First-principles data

| formula | space group | case | method | result |
|---|---|---|---|---|
| Mg2Si5N8 | Cc | - | r2SCAN meta-GGA | average electron effective mass 0.44 m_0 |
| FeNb3S6 | P6322 | - | r2SCAN meta-GGA | net magnetization 0.00 μB per atom |
| Pt2TiGa | P63/mmc | - | r2SCAN meta-GGA | volume per atom 16.0 Å³/atom |
| GaIr6Ru | P4/mmm, tetragonal | ruthenium-99 Mössbauer spectra | r2SCAN meta-GGA | ruthenium isomer shift referenced to metallic ruthenium -0.15 mm/s; quadrupolar coupling constant at the Ru nucleus -0.10 mm/s; electric field gradient V_zz at Ru -1.30 ×10²¹ V/m²; Ru quadrupolar asymmetry parameter η_Q 0.00 |